{"formula": "Y₃Co₂Al₉", "sg": "C2/m, no. 12", "case": "neutral aluminum antisite on the yttrium site (12-fold site), 28-atom simulation cell", "xc": "r2SCAN meta-GGA", "density of states within about 0.4 eV of the Fermi energy [states/eV per atom]": 0.384}
{"formula": "Sc5Si3", "sg": "P63/mcm", "case": "Bi substituting for Sc (15-fold site), 1 in 20", "xc": "DFT (PBEsol)", "density of states within about 0.4 eV of the Fermi energy [states/eV per atom]": 0.695}
{"formula": "monoclinic BaBiO3", "sg": "C2/m", "case": "C substituting for O (3-fold site), 8.33% C", "xc": "SCAN", "density of states within about 0.4 eV of the Fermi energy [states/eV per atom]": 0.152}
{"formula": "ScVFe₄", "sg": "F4̄3m, no. 216", "case": "lutetium substitutional on scandium, on 1 of 4 sublattice sites", "xc": "r2SCAN meta-GGA", "remark": "doubtful", "density of states within about 0.4 eV of the Fermi energy [states/eV per atom]": 0.732, "spin polarization ratio near the Fermi energy [%]": -39.61, "total spin moment m_s of the cell [Bohr magnetons]": 24.87, "highest spin moment of any atom [Bohr magnetons]": 2.666}